Simulation summary

- surface reaction BH3_ads → BH2_ads + H_ads on Ru(0001) with 5.9 × 10¹⁴ cm⁻² of preadsorbed Cl, simulation cell of 1.02 nm² in the surface plane: rev-vdW-DF2 (remark: not checked against measurements) ΔE_rxn (species adsorbed separately) -0.27 eV
- SiHSiH_ad → 2 SiH_ad on Mo(321): rev-vdW-DF2 (remark: not checked against measurements) ΔE_rxn (species adsorbed separately) -0.26 eV